Formula; Space group; Case; Functional; Remark; Result; experiment
Ti2ZrMoTe8; -; neutral vacancy on the Ti sublattice in a sheet, 24 atoms/cell; DFT-HSE06; "not the ground state; doubtful"; net spin moment of the cell 2.47 μB; -
ScCu4In3O8; P2/m, no. 10; neutral vacancy on the In sublattice (site 2 of 3), 32-atom cell, chemical potentials of the pure elements; GAM; doubtful: it includes the strain energy of another functional's geometry; formation energy 6.21 eV; -
MgO (magnesium oxide); Fm-3m, no. 225; Pd substitutional on Mg, 1-in-27 replacement; PBE0-1/3; -; "calculated widest gap near the Fermi level 5.184 eV; calculated gap between filled and empty levels 5.184 eV; net spin moment of the cell 2 μB; largest spin moment on one atom 1.405 μB"; undoped MgO (magnesia, Fm-3m): band gap = 7.8 eV
Na2ZnSn2S6; Fdd2; In substituting for Sn, 1 in 8; CAM-B3LYP; doubtful; calculated widest gap near the Fermi level 3.795 eV; undoped Na2ZnSn2S6 (orthorhombic, Fdd2): band gap = 2.71 eV
K2ScTlI6; R3, no. 146; Br substitutional on I (site 2 of 2), 1-in-24 replacement; DFT-HSE06; -; substitution energy -0.54 eV; -
Pt3Al; Pm-3m; Mn substituting for Pt, 1 in 24; AM05; -; "density of states within about 0.4 eV of the Fermi level 0.551 states/eV per atom; spin polarisation near the Fermi level 9.96 %; net spin moment of the cell 4.101 μB; largest spin moment on one atom 3.629 μB"; -
NaO2Br; P21/c; neutral O vacancy (4-fold site), 32-atom cell; DFT-r2SCAN; -; "calculated widest gap near the Fermi level 2.156 eV; calculated gap between filled and empty levels 2.156 eV"; -
Lu4Hf3O12; P-1, no. 2; (001) slab, 12.4 Å thin film; DFT-HSE06; -; surface energy 1.73 J/m²; -
TiNbO4; Pmma, no. 51; -; DFT (LDA); -; net magnetic moment 0.00 μB per atom; -
Zr2Co2Al; Immm; (100) surface, 6.0 Å film; DFT (LDA); -; density of states within about 0.2 eV of the Fermi level 1.053 states/eV per atom; -
Ca2Pd2Au3; C2/m, no. 12; -; SevenNet-l3i5 (machine-learned potential); -; "shear modulus (Hill average) 22.06 GPa; Young's modulus (Hill average) 60.50 GPa; Poisson's ratio (Hill average) 0.371; longitudinal speed of sound in a polycrystal 3.280 km/s; transverse speed of sound in a polycrystal 1.485 km/s; elastic Debye temperature 180.8 K"; -
La3FeAu; C2/m, no. 12; (010) slab, 3.8 Å thin film; WC; -; net magnetic moment 0.00 μB per atom; -
CaAgBi; Cmc21; neutral Cu interstitial, 24-atom cell, from the pure elements; r2SCAN+SOC; doubtful: it includes the strain energy of another functional's geometry; formation energy 1.59 eV; -
Y3Sc5N8; C2/m, no. 12; neutral vacancy on the Sc sublattice (site 1 of 3), 32-atom cell, chemical potentials of the pure elements; DFT-HSE06; doubtful: it includes the strain energy of another functional's geometry; formation energy 11.00 eV; -
ordered Si0.5Ge0.5; Fmmm, no. 69; (001) slab, 14.6 Å film with H-terminated surfaces; DFT-HSE06; -; "distance between the film's outermost nuclei other than H 13.11 Å; shortest distance between two atoms other than H 2.358 Å"; -
AgAlTe2 (silver aluminum telluride); I-42d, no. 122; Ru substitutional on Ag, 1-in-8 replacement; DFT-r2SCAN; -; "net spin moment of the cell 3 μB; largest spin moment on one atom 2.147 μB"; -